Computed values

yttrium orthoaluminate in Imma, substitutional titanium on the yttrium site (TiY), site fraction 1/8 | AM05 | net spin moment of the cell 1 μB | largest spin moment on one atom 0.934 μB
AlInGa2O6 in R3, mercury substitutional on aluminum, 1 out of 4 | DFT (r2SCAN) | net spin moment of the cell 1 μB | largest spin moment on one atom 0.189 μB